rev-vdW-DF2 run on Ta(NH3)F3 on N-terminated ε-TaN(10-11) finished: shortest Ta-N distance (adsorbate Ta, surface N) = 2.00 Å, minimum Ta-Ta bond length between adsorbate and surface = 2.87 Å, shortest F-Ta distance (adsorbate F, surface Ta) = 2.08 Å, d_max(Ta-F) within the adsorbate = 2.13 Å, Ta–N bond length in the adsorbate = 2.31 Å, d_max(N-H) within the adsorbate = 1.03 Å
vdW-DF2 run on Ta(NMe2)5 adsorbed on bare TiN(100), coverage 0.86 × 10¹⁴ cm⁻², molecular state finished: shortest adsorbate–surface Ta–N distance = 2.28 Å